DFT results

r2SCAN predicts that orthorhombic Cu2ZnSiS4 (calculated at 600 K) has an a-axis phonon thermal conductivity κph of 3.5 W/(m·K), a LTC along the b-axis of 3.0 W/(m·K) and a lattice thermal conductivity along [001] of 3.7 W/(m·K).